Computed values

PBEsol on HSE06 geometries predicts that an interstitial rhenium atom in diamond cubic Si in Fd-3m, No. 227 (q = -1, S = 1, ~Td) (remark: sensitive to the k-mesh) has a combined contribution of all rhenium atoms to the net spin magnetisation of 0.30 electrons and a combined contribution of all silicon atoms to the net spin magnetisation of 1.70 electrons.